Calculated properties

PBE+D3(BJ) gives InAlSb$_{2}$ (indium aluminum antimonide) (F$\bar{4}$3m) a formation enthalpy of -0.06 eV per atom. PBEsol+D3 gives Ge2CO6 (C222) a formation enthalpy of -1.21 eV per atom. PBEsol gives B2 cobalt monoaluminide a formation enthalpy of -0.62 eV per atom. Experiment gives it a formation enthalpy of -26 kcal/mol (298 K). PBEsol gives Ga8P3As5 (P2) a formation enthalpy of -0.34 eV per atom. MACE-MPA-0 (machine-learned potential) gives Pb4 Se1 Te3 (Pm$\bar{3}$m) a formation enthalpy of -0.44 eV per atom. rev-vdW-DF2 predicts that Ge1 S4 Sn1 (P$\bar{3}$m1) has a formation enthalpy of -0.40 eV per atom. PET-OMat-S (machine-learned potential) predicts that As2 Ga3 P1 (P3m1) has a formation enthalpy of -0.35 eV per atom. MACE-MPA-0 (machine-learned potential) predicts that C1 Cr1 N1 V1 (P4/mmm) has a formation enthalpy of -0.48 eV per atom. LDA gives K1 Li1 Nb1 O6 Ta1 (R3) a formation enthalpy of -2.89 eV per atom. PET-OMat-S (machine-learned potential) gives B2 C2 In1 Mg1 (Pmm2) a formation enthalpy of 0.35 eV per atom. PBE+D3(BJ) gives InS (P63/mmc) (started as NiAs type) a formation enthalpy of -0.49 eV per atom. As measured, InS (Pnnm) has a formation enthalpy of -138.1 kJ/mol (298.15 K). PBE predicts that Ge1 S2 Sb2 Te2 (Imm2) has a formation enthalpy of -0.06 eV per atom.